First-principles data

## TiPdIn (P63/mmc), neutral N interstitial, 36-atom cell, from the pure elements
BEEF-vdW results
remark: doubtful: it includes the strain energy of another functional's geometry
energy of formation: 0.5 eV

## Pd<sub>2</sub>Pt<sub>7</sub>Ba<sub>3</sub> (#12), neutral Ba self-interstitial, 36-atom supercell, elemental reference states
DFT-r2SCAN results
remark: doubtful: a label or description may not fit the structure that was computed
energy of formation: 3.5 eV

## RhIr<sub>2</sub>, thin (001)-oriented layer, approximately 11 Å thick, with Co on the outermost Rh sites
v2-sregTM results
remark: doubtful
work function φ: 5.1 eV

## Co<sub>7</sub>V<sub>3</sub> (#12)
DFT-r2SCAN results
minimum nearest-neighbour distance: 2.394 Å

## GaRhIrTi (#119), neutral vacant Ga site, 32-atom supercell, elemental reference states
DFT-HSE06 results
remark: doubtful: it includes the strain energy of another functional's geometry
energy of formation: 3.4 eV

## Ni (Fm-3m), (110) surface, 7.3 Å film
DFT-r2SCAN results
remark: doubtful: it includes the strain energy of another functional's geometry
specific surface energy: 2.5 J/m^2
experiment: Ni (Fm-3m): mean surface energy 2.28 J/m² (solid-vapor surface)

## Ag<sub>2</sub>La<sub>2</sub>O<sub>5</sub> (#12), (100) surface, slab thickness = 12.3 Å
DFT-HSE06 results
remark: doubtful: it includes the strain energy of another functional's geometry
specific surface energy: 0.6 J/m^2

## Pd<sub>3</sub>V<sub>2</sub> (#63), (001) surface, slab thickness = 8.7 Å
DFT-r2SCAN results
work function φ: 4.7 eV

## NpLi<sub>4</sub>O<sub>5</sub> (#87), neutral vacant O site (next to 4 Li and 2 Np), 30-atom supercell, elemental reference states
DFT-HSE06 results
remark: doubtful: it includes the strain energy of another functional's geometry
energy of formation: 4.9 eV

## Zn<sub>4</sub>CoSc<sub>5</sub> (#123), Hg dopant on a Zn site (8-fold site), site fraction 1/16
DFT-r2SCAN results
density of states N(E) averaged over approximately E<sub>F</sub> ± 0.4 eV: 0.660 states/eV per atom
spin polarization near the Fermi level: 4.21 %

## AlGa<sub>5</sub>N<sub>3</sub>Sb<sub>3</sub> (#8), neutral Al on the Sb site (site 2 of 2), 36-atom supercell, elemental reference states
vdW-DF-C09 results
remark: doubtful: it includes the strain energy of another functional's geometry
energy of formation: 1.4 eV

## MgPd5Bi (P4/mmm), neutral Mg vacancy, 28-atom cell, from the pure elements
PET-OMAD-S (machine-learned potential) results
energy of formation: 3.5 eV